Simulation summary

Calculations on the aqueous cleavage of the Si-O bond of SiF3-OSi(OH)3 (a cluster model of SiO2) by water (helped by ethylenediamine) (3 further explicit waters, etchant at 1 mol/L, associative path) with LC-ωPBE-D3(BJ)/SMD//B3LYP-D4 (remark: this method missed its lab check) yield a G(INT3, adduct) − G(separated reactants) at 25 °C of -61.9 kJ/mol, a G_rel of TS4 (Si-O scission, H transfer, T = 25 °C, isolated reactants as zero) of -27.0 kJ/mol and a relative Gibbs energy of the post-reaction complex (25 °C, separated reactants as zero) of -60.3 kJ/mol. Calculations on Si-N bond breaking in silicon nitride (modeled by the cluster Si(OH)3-N(SiH3)2) by an aqueous etchant of HF plus H3PO4 (3 additional explicit water molecules, 1 M preassociated etchant, associative pathway) with ωB97M-V/C-PCM//B3LYP-D4 (remark: this method missed its lab check) yield a G(INT3, adduct) − G(separated reactants) at 25 °C of 40.7 kJ/mol, a free energy of the H-transfer transition state TS4 relative to the isolated reactants at 25 °C of 47.5 kJ/mol, a free energy of the adduct INT4 relative to the isolated reactants at 25 °C of 10.6 kJ/mol, a ΔG(TS5, Si-N breaking) at 25 °C relative to separated reactants of 11.1 kJ/mol and a relative Gibbs energy of the post-reaction complex (25 °C, separated reactants as zero) of -26.5 kJ/mol.